Calculated properties

beta-N₄Si₃ (0001) [P6₃/m, no. 176], d_slab = 4.4 Å
functional: r2SCAN meta-GGA
electron affinity: 4.4 eV
observed: N4Si3 (amorphous): electron affinity 2.1 eV